First-principles data

Pd2 Ta1 Ti1 (P4mm, tetragonal) by vdW-DF3-opt1 -> density of states within about 0.2 eV of the Fermi level 0.474 states/eV per atom, mean Fermi velocity 4.114 10⁵ m/s
MoPt2-type VPt2 (Immm, orthorhombic), biaxially strained by -2.25% in the (010) plane by rev-vdW-DF2 -> density of states within about 0.2 eV of the Fermi level 0.654 states/eV per atom, mean Fermi velocity 4.993 10⁵ m/s, energy relative to the unstrained cell 16.80 meV/atom, mean in-plane stress, positive in tension -8.681 GPa
Ga1 Ni1 P1 (F-43m, cubic) by LDA -> density of states within about 0.2 eV of the Fermi level 0.295 states/eV per atom, mean Fermi velocity 6.436 10⁵ m/s, shear modulus (Hill average) 34.26 GPa, Young's modulus (Hill average) 95.63 GPa, elastic constant C11 183.7 GPa, elastic constant C12 137.3 GPa
Al4 Ni3 Ru1 (P4/mmm, tetragonal) by r2SCAN -> density of states within about 0.2 eV of the Fermi level 0.433 states/eV per atom
Mo3Rh (Pm-3n), on the lattice of Nb3Rh by LDA -> density of states within about 0.2 eV of the Fermi level 1.469 states/eV per atom
Ag1 Ga1 Hg2 O4 (I-42m, tetragonal) by vdW-DF-cx (remark: doubtful: it relaxed to a cell whose proportions differ from the given one's by over 8%) -> density of states within about 0.2 eV of the Fermi level 0.273 states/eV per atom
Al3 Nb1 V2 (C2/m, monoclinic) by PBEsol -> density of states within about 0.2 eV of the Fermi level 0.593 states/eV per atom
Ag1 In1 Sr1 Zn2 (Imm2, orthorhombic) by AM05 -> density of states within about 0.2 eV of the Fermi level 0.526 states/eV per atom
Hf2 S3 Ta1 Te3 (P3m1, trigonal) by rVV10+SOC -> density of states within about 0.2 eV of the Fermi level 0.502 states/eV per atom
Ge1 Hf2 Sb3 (P-4m2, tetragonal) by LDA -> density of states within about 0.2 eV of the Fermi level 0.340 states/eV per atom
In1 Pt2 Zn1 (Pmm2, orthorhombic) by PBEsol -> density of states within about 0.2 eV of the Fermi level 0.268 states/eV per atom, mean Fermi velocity 10.55 10⁵ m/s
Co1 Ge1 Pt1 Si1 (Pmc2_1, orthorhombic) by LDA -> density of states within about 0.2 eV of the Fermi level 0.250 states/eV per atom
Cu1 Si1 Zn1 (F-43m, cubic), keeping the AuCuSi lattice by optB88-vdW -> density of states within about 0.2 eV of the Fermi level 0.318 states/eV per atom, mean Fermi velocity 10.27 10⁵ m/s
Ag1 Pt1 Sc2 (P4/mmm, tetragonal), keeping the Sc2NiAg lattice by PBEsol -> density of states within about 0.2 eV of the Fermi level 0.751 states/eV per atom, mean Fermi velocity 4.723 10⁵ m/s
Al2 Cd3 Si2 Sr2 Zn1 (C2, monoclinic) by LDA -> density of states within about 0.2 eV of the Fermi level 0.260 states/eV per atom
Au3 Ga4 Pt1 (P4/mmm, tetragonal) by HSE06 -> density of states within about 0.2 eV of the Fermi level 0.236 states/eV per atom
P1 Pt4 Si1 (R-3m, rhombohedral) by HSE06 -> density of states within about 0.2 eV of the Fermi level 0.666 states/eV per atom
Ag4 Al3 (Immm, orthorhombic), biaxially strained by -1% in the (001) plane by PBEsol -> density of states within about 0.2 eV of the Fermi level 0.253 states/eV per atom, energy relative to the unstrained cell 1.338 meV/atom, mean in-plane stress, positive in tension -1.507 GPa
As1 N2 Sb1 V4 (P-6m2, hexagonal), keeping the Ti4N2AsSb lattice by mBEEF -> density of states within about 0.2 eV of the Fermi level 0.963 states/eV per atom
Cu1 Ta2 W2 (I4/mmm, tetragonal) by r²SCAN+rVV10 -> density of states within about 0.2 eV of the Fermi level 0.598 states/eV per atom
Pt3 S2 Se2 Te2 (P3m1, trigonal) by rVV10 -> density of states within about 0.2 eV of the Fermi level 0.417 states/eV per atom, shear modulus (Hill average) 29.20 GPa, Young's modulus (Hill average) 74.54 GPa, elastic constant C11 149.3 GPa, elastic constant C12 54.43 GPa, elastic constant C13 37.59 GPa
Ti2CGe MAX phase, biaxially strained by +1.5% in the (10-10) plane by MS-PBEl -> density of states within about 0.2 eV of the Fermi level 0.403 states/eV per atom, energy relative to the unstrained cell 6.738 meV/atom, mean in-plane stress, positive in tension 5.142 GPa
T′-La2CuO4 (I4/mmm), +2% biaxial strain in the (110) plane by HISS -> density of states within about 0.2 eV of the Fermi level 0.082 states/eV per atom, energy relative to the unstrained cell 10.72 meV/atom, mean in-plane stress, positive in tension 5.872 GPa
Ge2 Ir1 Ni1 Pd2 (P-4m2, tetragonal) by GAM -> density of states within about 0.2 eV of the Fermi level 0.438 states/eV per atom